amorphous phase of InGaZnO4 (3 K/ps quench), O atom (bonded to 3 In and 1 Ga; 2.94 Å from the defect) at an O vacancy holding one H (charge +1; as H on metal; the missing O was bonded to 2 In and 1 Zn; nearest metals Zn at 1.8 Å, In at 2.1 Å, In at 2.1 Å, Ga at 3.3 Å and Zn at 3.5 Å) by r2SCAN meta-GGA (remark: such values missed their lab check; a learned potential made the glass) → oxygen-17 quadrupolar coupling C_Q -2.19 MHz, η (EFG) 0.88